Simulation summary

According to r²SCAN+rVV10, the reaction Si-O + HCl → Si-Cl + H-O of one molecule with one Si-O bond in carbon-doped oxide (SiCOH) with two CH3 for every three Si (amorphous Si27C18O45H54 model) (TS, one representative site with initial d(Si–O) = 1.62 Å and ∠Si–O–Si = 145°, attacked Si neighbors 4 O, leaving O neighbors 2 Si) (remark: the glass is a bond-switching model) has a Si···O separation of the attacked centre and the leaving atom of 1.96 Å, a distance from the molecule-derived Cl to the attacked Si site of 2.30 Å, a separation of the migrating hydrogen from the molecule-derived chlorine of 2.05 Å and a d(O_leaving–H_transferred) of 0.99 Å.